{"compound": "Y3Ir3Al", "space_group": "Cmcm, orthorhombic", "system": "(010) slab", "method": "RPBE", "adsorption energy of H by RPBE [eV]": -0.72, "adsorption energy of CO by RPBE [eV]": -2.025, "adsorption energy of H less that of CO by RPBE [eV]": 1.31}
{"compound": "Rb2CrO4", "space_group": "Pnma, orthorhombic", "system": "(001) slab, spin-unpolarized", "method": "r2SCAN+rVV10", "surface energy [J/m²]": 0.33}
{"compound": "Y4TeS2", "space_group": "Cmcm, orthorhombic", "system": "(012) slab", "method": "r2SCAN+rVV10", "work function [eV]": 3.52}
{"compound": "Ga2Si2O7", "space_group": "C2/m", "method": "DFT-r2SCAN", "formation energy [eV per atom]": -2.54}
{"compound": "Mn2VGe", "space_group": "Fm-3m, cubic", "method": "r2SCAN+rVV10", "formation energy [eV per atom]": -0.27}
{"compound": "LiNdTiO4", "space_group": "P4/nmm", "method": "DFT-r2SCAN", "remark": "4f moments left out", "net magnetic moment [μB per atom]": 0.00}
{"compound": "CaNi2Si", "space_group": "P6_3/mmc, hexagonal", "system": "neutral point defect V(Ni), nickel-rich environment", "method": "DFT-r2SCAN", "formation energy [eV]": 0.93}
{"compound": "TaMnCo4", "space_group": "F-43m", "method": "DFT-r2SCAN", "bulk modulus [GPa]": 199}